1. amorphous In-Ga-Zn oxide (In:Ga:Zn = 1:1:2), Zn atom (bonded to 4 O; 3.84 Å from the defect) at interstitial H (charge +1; as a hydroxyl; nearest metals Ga at 2.5 Å, Zn at 2.6 Å, Zn at 2.6 Å, Ga at 2.7 Å and In at 2.7 Å): LAK on r²SCAN geometries (remark: such values missed their lab check; a learned potential made the glass) ⁶⁷Zn quadrupole coupling constant (C_Q) -16.5 MHz
2. interstitial Ru in amorphous GeSe2, ground-state site in each structural model, averaged over models: r²SCAN+rVV10 on r²SCAN geometries (remark: not checked against measurements; a learned potential made the glass; the guest binds to a flaw of the glass in some cells; charge or spin leaves the guest in some cells; inside a band) (3+/2+) triple donor level above the valence band -0.73 eV
3. bare Ta(110), ordered monolayer of the phosphonic acid C12H27O3P (R-PO(OH)2 → RPO3* + H2, R = dodecyl), 4.35 molecules per nm², 1 per cell: BEEF-vdW on rev-vdW-DF2 geometries (remark: not checked against measurements) ΔE_rxn per molecule (vs uncoated surface + gas, negative if favourable) -4.38 eV, bare-surface work function Φ0 5.01 eV
4. the gas-phase reaction Rh(iPr-amd)(C2H4)2 + H2 → RhH(C2H4)2 + HiPr-amd, iPr-amd: N,N'-diisopropylacetamidinato: transition-state theory on r²SCAN-D4//PBE0-D3(BJ) (remark: not checked against measurements; the saddle lies below the separated products; oxidative addition wasn't searched) log10 of the rate per molecule in s⁻¹ at a co-reactant partial pressure of 100 Pa and 200 °C -3.1, log10 of the rate per molecule in s⁻¹ at a co-reactant partial pressure of 100 Pa and 300 °C -2.0, log10 of the rate per molecule in s⁻¹ at a co-reactant partial pressure of 100 Pa and 400 °C -1.2
5. wurtzite AlN [P63mc], nitrogen monovacancy, charge 0, spin 1/2, about Cs symmetry, nucleus: Al with 3 N at 1.89 to 1.93 Å, 3.12 Å from the atom with the most spin, mean of 3 alike: HSE06 (remark: the isotropic part lacks core polarization) ²⁷Al Fermi contact coupling A_iso 163 MHz, ²⁷Al anisotropic hyperfine constant b (A∥ = a + 2b) 14.0 MHz
6. amorphous InGaO_x (In/Ga = 3/1), In atom (bonded to 6 O at 2.13 to 2.38 Å), melt-quench model no. 1, without defects: LAK on r²SCAN geometries (remark: such values missed their lab check, which had only other elements; a learned potential made the glass) QCC C_Q for In-115 -226 MHz
7. beta-Ga2O3 [C2/m], chromium atom occupying a gallium lattice site, Wyckoff letter i, multiplicity 4, bonded to 6 O, mean bond length 2.00 Å: HSE06 shortest Cr–O separation, defect charge +1 1.84 Å, magnitude of the Cr displacement from its lattice site for defect charge +1 0.03 Å, shortest Cr–O separation, defect charge 0 1.96 Å, magnitude of the Cr displacement from its lattice site for defect charge 0 0.05 Å
8. 4H-SiC, gallium atom occupying a carbon lattice site, 4H structure, defects on C(h) at 1 × 10²⁰ cm⁻³, charge +2, 3 unpaired spins, phonon scattering by carriers excluded, 300 K, BTE-RTA: PBEsol (partly with r²SCAN force constants) + T-matrix and Boltzmann transport (remark: the same calculation in r2SCAN missed its lab check on dopants that give free carriers; the defect's scattering is probably a little low; leaves out scattering by the defect's spin or reorientation; from a small supercell, whose images affect the defect strongly) phonon frequency at 50% cumulative lattice thermal conductivity 2.6 THz, phonon mean free path at 50% cumulative thermal conductivity 1200 nm